First-principles data

HF/chlorinated m-HfO₂(1̄11) with 2.3 terminal + 6.9 bridging Cl nm⁻², intact molecule, surface coverage 0.76 nm^-2 by r²SCAN+rVV10 (remark: at best metastable, as a reacted form is lower in r2SCAN+rVV10) → min. d(H···Cl), H-bond with the adsorbed molecule's F-H as the donor 2.08 Å, largest change in fluorine-hydrogen bond length on adsorption 0.022 Å